Simulation summary

Compound  System  Functional  Remark  Result
scandium substituting for hafnium near the interface of amorphous HfO2 on amorphous InGaZn4O7  d = 0.7 Å from interface 1 into a-HfO2, local coordination 5 × O  TASK  one site in one model; a metastable level in HSE06; involves a charge at which the stack's own anions bond to each other; the same calculation in HSE06 missed its lab check  thermodynamic transition level ε(+1/0) relative to the valence band maximum of amorphous InGaZn4O7 0.48 eV
near-interfacial B_i defect in an a-Al2O3/a-InGaZn4O7 stack  1.2 Å deep in the amorphous InGaZn4O7 measured from interface #1, number of O bonds 3 for charge +3 e and 3 for charge +1 e  HSE06 hybrid DFT  one site in one model; one charge is only metastable; the glass itself may hold the carrier; includes a wider rearrangement of the stack; not converged with the cell's size; its depth differs with its charge; this method missed its lab check  thermodynamic transition level ε(+3/+1) relative to the valence band maximum of amorphous InGaZn4O7 3.23 eV; (+3/+1) charge transition level below the CBM of amorphous InGaZn4O7 -0.76 eV; thermodynamic transition level ε(+3/+1) relative to the valence band maximum of amorphous Al2O3 3.05 eV; (+3/+1) charge transition level below the CBM of amorphous Al2O3 2.39 eV